DFT results

Q: What does scalar-relativistic LDA give for an isolated pair of neutral K and Rh atoms (lowest electronic state found, spin-unrestricted) (remark: unlike r2SCAN's)?
A: The N↑ − N↓ at 2.2 Å separation is 0.00.

Q: What does hybrid DFT (HSE06) give for Hf on Si's site in diamond cubic Si in Fd-3m (neutral, Hf relaxed off the site) (remark: from a small supercell, whose images affect the defect strongly)?
A: The on-site force constant of Hf along the softest direction is 4.9 eV/Å², the on-site force constant of Hf along the intermediate principal axis is 17.5 eV/Å² and the Hf self-force constant along the stiffest principal axis is 17.5 eV/Å².

Q: What does DFT (r2SCAN) give for interstitial F in amorphous In-Ga-Zn oxide (In:Ga:Zn = 4:1:1) (at a site where it rests at charge -1 as a fluoride ion, with F bonded to Zn at 2.05 Å, In at 2.19 Å, Fermi level at the conduction band minimum, against ½F2) (remark: a learned potential made the glass; not checked against measurements; one site in one model)?
A: The E_f (q = -1) is -2.76 eV.

Q: What does transition-state theory on optB88-vdW//r2SCAN+rVV10 give for HfI4 adsorbed on a full inhibitor layer of ethanol (bound by EtOH → C2H5O* + ½ H2; 4.7 per nm²) on bare Cu(111) (1.48 nm² cell) (remark: not checked against measurements; with estimated vibrations)?
A: The log10 of the rate coefficient for molecular desorption in s⁻¹ at 150 °C is 11.7 and the log10 of the rate coefficient for molecular desorption in s⁻¹ at 250 °C is 12.9.

Task: estimate the HSE06 (relaxed in HSE06) result for the Cl_O defect in a-In-Ga-Zn-O with a cation ratio of In:Ga:Zn = 1:3:2 (O site, originally CN = 3 with r(O–Ga) = 1.82, 1.88 Å and r(O–Zn) = 1.94 Å) (remark: a learned potential made the glass; not checked against measurements; one site in one model; the ion has left its site, so it's more like an interstitial near a neutral vacancy).
Answer: (-/+) transition level below the conduction band -0.27 eV

Task: estimate the DFT (r2SCAN) result for CaNi2Si in P63/mmc (remark: not checked against measurements).
Answer: G/A (ballistic) across (0001) 0.328 ×10¹⁵ S/m², G/A (ballistic) across (10-10) 0.914 ×10¹⁵ S/m², G/A (ballistic) across (11-20) 0.901 ×10¹⁵ S/m², G/A (ballistic) across (10-11) 0.870 ×10¹⁵ S/m² and ⟨G/A⟩ in the ballistic limit, averaged over all plane normals 0.751 ×10¹⁵ S/m²

Q: What does r2SCAN+rVV10 give for a ferroelectric o-phase (Pca21) Hf0.5Zr0.5O2 (001) layer between two grounded W (110) contacts (10 cation planes thick, ordered alloy, bcc W strained to fit the film, abrupt single-domain model, polarization counted from cubic fluorite, planes counted from the interface that the polarization points away from) (remark: not checked against measurements)?
A: The local cation–anion polar displacement normal to the interface at cation plane 2 is 0.29 Å, the local cation–anion polar displacement normal to the interface at cation plane 3 is 0.30 Å, the local cation–anion polar displacement normal to the interface at cation plane 4 is 0.30 Å, the local cation–anion polar displacement normal to the interface at cation plane 5 is 0.30 Å, the local cation–anion polar displacement normal to the interface at cation plane 6 is 0.30 Å and the local cation–anion polar displacement normal to the interface at cation plane 7 is 0.31 Å.

Task: estimate the optB88-vdW//rev-vdW-DF2 result for SiCl4 adsorbed on Mo(110) (remark: the same calculation in rev-vdW-DF2 missed its lab check).
Answer: E_ads (negative if bound) -0.71 eV and formation energy E_f with respect to gaseous HCl, SiH4 and H2 -3.96 eV

Q: What does r2SCAN on r2SCAN+rVV10 geometries give for a vacant O site at the 180° domain wall lying in the (010) plane of the polar o-phase (Pca2₁) of HfO2 (tetragonal order retained and polar layers in registry across the DW, defect charge +2, site (0.25, 0.75, 0.25) of the nonpolar reference cell, O site coordination 3, 1 defect/53 Å² of DW) (remark: not checked against measurements; uncorrected for its images' field, which can attract the wall)?
A: The absolute energy difference between the two domains is 0.020 eV.

Task: estimate the PBE0-D3(BJ)//ωB97X-D3(BJ) result for the gas-phase ion-pair formation e⁻ + SnCl3Br → SnCl3⁺ + Br⁻ + e⁻ (remark: not checked against measurements).
Answer: thermodynamic threshold energy at 0 K 8.42 eV

Task: estimate the DFT (r2SCAN) result for Se substituting for N in beta-Si3N4 (charge +1, on the N site with 3 Si at 1.73 to 1.74 Å, atom: Si with 4 N at 1.68 to 2.13 Å and 1 Se at 2.31 Å, 2.3 Å from the defect).
Answer: ground-state partial charge on silicon from Bader analysis 3.01 e and change in Si Bader charge relative to the perfect crystal -0.07 e

Task: estimate the hybrid DFT (HSE06) result for MoB-type WB (r2SCAN lattice parameters and atomic positions).
Answer: G/A (ballistic) across (001) 0.545 ×10¹⁵ S/m², G/A (ballistic) across (100) 0.771 ×10¹⁵ S/m², G/A (ballistic) across (110) 0.747 ×10¹⁵ S/m², G/A (ballistic) across (101) 0.766 ×10¹⁵ S/m² and G/A (ballistic) across (111) 0.745 ×10¹⁵ S/m²

Q: What does DD-PBE0 + transition-state theory with r2SCAN prefactors give for V_O in amorphous In-Zn-O (In:Zn = 1:5 at. ratio) (number of atoms: 150, sample index: 2) (remark: a learned potential made the glass; not checked against measurements; a lower path may be missing)?
A: The activation energy Ea for diffusion of the defect with charge +2 between 100 and 400 °C is 1.78 eV and the lg(D0 / cm² s⁻¹), charge state +2, Arrhenius fit over 100–400 °C is -0.3.

Q: What does PBE0-D3(BJ)//ωB97X-D3(BJ) give for ion-pair production in the gas phase (e + InHF → InF⁺ + H⁻ + e) (remark: not checked against measurements)?
A: The thermodynamic threshold energy at 0 K is 10.03 eV.

Q: What does DFT (r2SCAN) give for As substituting for Ga in monoclinic GaAl7N8 in No. 8 (chemically ordered alloy)?
A: The no. of unpaired e⁻ (charge +2) is 0.0, the no. of unpaired e⁻ (charge 0) is 0.0, the no. of unpaired e⁻ (charge -1) is 1, the no. of unpaired e⁻ (charge -2) is 0.0 and the local magnetic moment on the As atom in charge state -1, within its PAW sphere is 0.27 μ_B.

Q: What does ωB97M-V//r2SCAN+rVV10 give for the reaction O-HfBr3* + H2O → O-HfBr2(OH)* + HBr (co-reactant's ligand exchange; following O-H* + HfBr4 → O-HfBr3* + HBr; the grafted Hf is bonded to one O and one OH of the surface) on hydroxylated α-cristobalite SiO2(101) with 4.9 single silanols per nm² (surface supercell of 1.63 nm²) (remark: not checked against measurements)?
A: The ΔE_ads before reaction (negative if bound) is -1.00 eV, the energy change on going from the separated reactants to the separated products is 0.26 eV, the energy change from separated reactants to products still adsorbed on the surface is 0.00 eV and the energy of desorption of the gaseous product is 0.26 eV.